DFT results

ZrPt2Si2 in P4/nmm, point defect Zr_Pt^{×} (5-fold site), 40-atom supercell
functional: HSE06
electronic density of states near the Fermi level (within about 0.4 eV): 0.310 states/eV per atom

Ti3NbNiCu3 in Pmm2
functional: r2SCAN
electronic density of states near the Fermi level (within about 0.4 eV): 0.573 states/eV per atom
mixing energy relative to Ti4NiCu3 and Nb4NiCu3 in the Pmm2 structure: -16.10 meV atom⁻¹

Li2MgTiO4 in I-4m2, (100) surface, 8.1 Å film
functional: MACE-MPA-0 (machine-learned potential)
E_surf: 0.53 J m-2

ScFe4Al8 in I4/mmm, point defect Sc_Fe^{×}, 26-atom supercell, elemental reference states
functional: r2SCAN+rVV10
remark: doubtful: it includes the strain energy of another functional's geometry
energy of formation: 1.94 eV

V2CoNiSi2 in R-3m
functional: PET-OMat-S (machine-learned potential)
remark: doubtful: it relaxed to a cell whose proportions differ from the given one's by over 8%
single-crystal elastic constant C44: 79.79 GPa
Hill-averaged Poisson ratio: 0.355
longitudinal wave velocity of the polycrystalline aggregate: 6.479 km/s
transverse elastic wave velocity in the polycrystal: 3.074 km/s
Debye temperature (elastic): 430.0 K

Zr6AuSn2 in P31m, neutral Sn interstitial, 27-atom cell, from the pure elements
functional: LDA
remark: doubtful: it includes the strain energy of another functional's geometry
energy of formation: 0.90 eV

SrPdCuGe2 in I-4m2, point defect Zn_Ge, 1 of 10 replaced
functional: r2SCAN
a-axis lattice constant: 4.350 Å
cell parameter along the c axis: 10.20 Å
⟨d_NN⟩ (dopant site, 5-fold coordination): 2.613 Å
relative change in volume per atom: 0.484 %

Ti2AlN in P6_3/mmc, point defect Si_Al, Si doping level: 12.5%
functional: HSE06
electronic density of states near the Fermi level (within about 0.4 eV): 0.330 states/eV per atom

LaRhAsO in P4/nmm, point defect Pb_As, 1 of 8 replaced
functional: r2SCAN
electronic density of states near the Fermi level (within about 0.4 eV): 0.397 states/eV per atom

ZrSnS4 in C2/m, sheet, 2 layers
functional: HISS
computed E_g (direct): 2.677 eV
hole effective mass (harmonic mean over directions): 0.363 mₑ

ordered InSe0.75S0.25 in P2/m
functional: HSE06+D3
computed VBM–CBM gap: 1.41 eV

Rb2CaZn2S4 in C2/m
functional: HSE06
computed VBM–CBM gap: 3.44 eV

YPt2Cu in P4/mmm, neutral H interstitial, 32-atom cell, from the pure elements
functional: HSE06
remark: doubtful: it includes the strain energy of another functional's geometry
energy of formation: 0.60 eV

Li2BaGeO4 in I-42m
functional: HSE06
remark: doubtful
hole effective mass (harmonic mean over directions): 1.160 mₑ

InAl4P4As in R3m, (11-20) slab, 4.0 Å thick layer
functional: PBEsol
E_vac − E_CBM: 3.81 eV

Ca4GeTe5 in I4
functional: r2SCAN
remark: doubtful
effective mass of electrons: 0.43 mₑ

RhCu4Zn5 in P4/mmm, (110) surface, 8.3 Å film
functional: BEEF-vdW
electronic density of states near the Fermi level (within about 0.2 eV): 0.386 states/eV per atom

stannite Cu2ZnGeS4 in I-42m, point defect Ag_Cu, 1 of 8 replaced
functional: MN12-SX
computed max. energy gap near E_F: 1.418 eV
computed gap between the highest occupied and lowest unoccupied levels: 1.418 eV
observed: undoped Cu2ZnGeS4 (stannite, I-42m): band gap = 2.25 eV (300 K, direct)

LaPdAgAl2 in Cmme, point defect Zn_Al (5-fold site), 1 of 12 replaced
functional: PBEsol
electronic density of states near the Fermi level (within about 0.4 eV): 0.662 states/eV per atom

Ca2RhAl3 in R-3m, point defect Va_Rh^{×}, 24-atom supercell, elemental reference states
functional: r2SCAN
energy of formation: 2.49 eV

Pt3AuSb8 in R-3, Si substituting for Sb (next to 1 Au, 2 Pt and 1 Sb), 1 in 16
functional: HSE06
electronic density of states near the Fermi level (within about 0.4 eV): 0.193 states/eV per atom

ordered PbSe0.5Te0.5 in Pmmn
functional: HSE06
a-axis lattice constant: 4.472 Å
length of lattice vector b: 6.382 Å
cell parameter along the c axis: 8.964 Å
calculated density: 8.061 g/cm3
average nearest-neighbour interatomic distance: 3.114 Å
shortest nearest-neighbor distance: 3.087 Å

Ba3CaPt6Cu2 in R3m
functional: SevenNet-0 (machine-learned potential)
bulk modulus B_0: 100 GPa

CoCu2Al4 in C2/m, point defect Ni_Cu, 1 of 10 replaced
functional: PBEsol
substitution energy E_sub: -0.74 eV